* cyclo[CH(CH(CH3)2)CH2CH2CH(CH3)CH2CH2] adsorbed on Ru(0001): r2SCAN+rVV10//rev-vdW-DF2 (remark: the same calculation in rev-vdW-DF2 missed its lab check) Ead (negative = bound) -1.41 eV, formation energy relative to CH4(g) and H2(g) 5.69 eV
* RuCpEt(CO)2 adsorbed on Si(100)-(2×1), with one OH and one H on each dimer, and every OH on the same side of the row, adsorbed as the whole molecule, 0.85 per square nanometre: RPBE-D3//r2SCAN+rVV10 (remark: not checked against measurements) energy of adsorption, negative when adsorption is favorable -0.60 eV
* SiMe3Cl adsorbed on hydroxylated monoclinic HfO2(001), with 7.6 bridging OH per nm², adsorbed as the whole molecule, 0.95 per square nanometre: HSE06-D3//r2SCAN+rVV10 (remark: not checked against measurements; at best metastable, as a reacted form is lower in r2SCAN+rVV10) energy of adsorption, negative when adsorption is favorable -0.75 eV
* SiH2I2 adsorbed on Ni/Si-terminated NiSi(111): RPBE//rev-vdW-DF2 (remark: the same calculation in rev-vdW-DF2 missed its lab check; some starts fell apart, so it may be short-lived) Ead (negative = bound) 0.23 eV, ΔEf (vs. HI(g), SiH4(g), H2(g)) -1.00 eV
* CO on the Al-terminated CuAl2(001) slab (θ phase, initial O adatom density 10.9 per nm²), 1.46 nm² of surface per periodic cell: RPBE//rev-vdW-DF2 (remark: the same calculation in rev-vdW-DF2 missed its lab check on clean surfaces; the surface itself rearranges; the layer rearranges into a higher form than its reference, and a lower one may exist; an adsorbed state may be short-lived; the layer has a lower arrangement that the search missed; may include a further rebuilding of the surface) Ead (negative = bound) -0.18 eV, adsorption energy relative to that on the clean surface (positive = destabilized) 0.04 eV
* SiH3(OH)-adsorbed hydroxylated α-Al2O3 (0001) surface, 15.3 bridging OH groups/nm², adsorbed as the whole molecule, 0.73 per square nanometre: rev-vdW-DF2//r2SCAN+rVV10 (remark: not checked against measurements) energy of adsorption, negative when adsorption is favorable -0.79 eV
* ZrCl4 on α-cristobalite SiO2(101) with 4.9 single silanols per nm², adsorbed as the whole molecule, 0.61 per square nanometre: HSE06-D3//r2SCAN+rVV10 (remark: the same calculation in r2SCAN+rVV10 missed its lab check) energy of adsorption, negative when adsorption is favorable -1.10 eV
* CH2CHCHCCCH2 adsorbed on the Al/Ir-terminated IrAl(110) surface: rev-vdW-DF2 (remark: this method missed its lab check) Ead (negative = bound) -3.45 eV, formation energy relative to CH4(g) and H2(g) 5.90 eV
* (3-aminopropyl)triethoxysilane adsorbed on bare W(110), adsorbed as the whole molecule, 0.67 per square nanometre: r2SCAN+rVV10 (remark: this method missed its lab check) energy of adsorption, negative when adsorption is favorable -2.93 eV
* HfCl4 adsorbed on fluorinated anatase TiO2(101), with 5.2 terminal F and 5.2 bridging F per nm², adsorbed as the whole molecule, 0.86 per square nanometre: HSE06-D3//r2SCAN+rVV10 (remark: not checked against measurements) energy of adsorption, negative when adsorption is favorable -0.68 eV
* atomic O adsorbed on fluorinated bixbyite Y2O3(111), with 3.1 bridging F per nm², adsorbate loading of 0.52 per nm²: r2SCAN+rVV10 (remark: not checked against measurements) energy of adsorption, negative when adsorption is favorable -2.99 eV, E(adsorbate/surface) − E(surface) − ½E(O2) -0.16 eV
* H2O on clean Ir(111), adsorbed as the whole molecule, 0.98 per square nanometre: r2SCAN+rVV10 (remark: this method missed its lab check) energy of adsorption, negative when adsorption is favorable -0.65 eV
* HCOOH/hydroxylated m-ZrO2(-111), bridging OH density 4.5 nm⁻², adsorbed as the whole molecule, 0.75 per square nanometre: RPBE-D3//r2SCAN+rVV10 (remark: not checked against measurements; at best metastable, as a reacted form is lower in r2SCAN+rVV10; a bond of the surface opens) energy of adsorption, negative when adsorption is favorable -0.52 eV
* HCl adsorbed on Mo(110) with an C precoverage of 5.3 nm⁻², 1.12 nm² of surface per periodic cell: r2SCAN+rVV10//rev-vdW-DF2 (remark: the same calculation in rev-vdW-DF2 missed its lab check on clean surfaces; an adsorbed state may be short-lived; the layer has a lower arrangement that the search missed) Ead (negative = bound) -0.45 eV, adsorption energy relative to that on the clean surface (positive = destabilized) -0.01 eV
* AlMeCl2 adsorbed on bare Cu(111), adsorbed as the whole molecule, 1.14 per square nanometre: rev-vdW-DF2 (remark: the same calculation in r2SCAN+rVV10 missed its lab check; counts from the monomer, though the vapour can be largely dimers) energy of adsorption, negative when adsorption is favorable -1.21 eV
* CF2 on GaN(0001) with 75% of top Ga sites capped by NH2 and 25% by NH3, adsorbed as the whole molecule, 0.95 per square nanometre: r2SCAN+rVV10 (remark: not checked against measurements; the slab has an unscreened polarization field; at best metastable, as a reacted form is lower in r2SCAN+rVV10) energy of adsorption, negative when adsorption is favorable -0.75 eV